First-principles data

Zr6CN5 (P-3m1, #164), neutral nitrogen-site vacancy (VN) (site 1 of 3), 36-atom supercell, elemental reference states / DFT-PBEsol (remark: doubtful) / formation energy 3.22 eV
ZrSnS4 (P2/m), sheet, 1 layer / PBE+D3(BJ) / electron affinity 6.24 eV
orthorhombic NiGe (Pnma), (100) surface, 5.4 Å film / DFT-PBE / mean distance to the nearest neighbour 2.360 Å / distance between the film's outermost nuclei 4.864 Å / shortest distance between two atoms 2.318 Å
WNb, (100) film, about 10 Å thick / optB88-vdW / density of states within about 0.2 eV of the Fermi level 1.199 states/eV per atom
HfTiVN3 (P3m1, #156), (11-20) facet, 7.7-Å-thick slab / DFT-PBE (remark: doubtful) / work function 3.41 eV
Cs4NF (C2/m), (010) surface, 6.8 Å film / DFT-PBE / mean distance to the nearest neighbour 2.696 Å / distance between the film's outermost nuclei 5.120 Å / shortest distance between two atoms 1.187 Å
ordered SnS1.5Se0.5, neutral selenium-site vacancy (VSe) in a sheet, supercell of 36 atoms / r²SCAN+D3(BJ)-ATM / ionization energy 6.04 eV
Zr2TaC3 (I4/mmm), (001) surface, 13.8 Å film / DFT-PBEsol / surface energy 1.71 J/m2
HgZn5Se6 (Pm) / DFT-PBEsol / bulk modulus 62 GPa
Ga2AlAs3 (P3m1, #156), (11-20) facet, 10.2-Å-thick slab / PBE+D3 (remark: doubtful: it includes the strain energy of another functional's geometry) / surface energy 0.80 J/m2
LaLuO2S (P3m1, #156), strontium at the lanthanum position (SrLa), +1.5% biaxial strain in the (0001) plane (indexed on the ordered cell), 1 in 7 / DFT-PBE / lattice constant a 4.024 Å / lattice constant c 7.911 Å / mean distance from the doped site to its 3 nearest neighbours 2.572 Å / change in volume per atom 0.118 %
WMoSe2Te2 (Pmn21, #31) / PBE+D3(BJ) (remark: without LO-TO splitting) / highest zone-center phonon frequency 298 cm-1